Compound; Space group; System; Method; Result
(100)-oriented LiMgAs surface; P4/nmm; 7.9-Å-thick slab; DFT (PBEsol); surface energy γ 0.83 J/m2
WMoS2Te2; Cm; -; PBE+D3(BJ); K_0 62 GPa
Na2TaNbO6; C2; -; BLYP; average volume per atom 14.4 Å³ per atom
PdPtSbBi; P3m1; -; MACE-MPA-0 (machine-learned potential); "Voigt–Reuss–Hill shear modulus 26.53 GPa; polycrystalline Young's modulus (Hill) 73.27 GPa; elastic stiffness constant C11 136.5 GPa; elastic stiffness constant C12 92.40 GPa; elastic stiffness constant C13 75.38 GPa; elastic stiffness constant C33 163.4 GPa"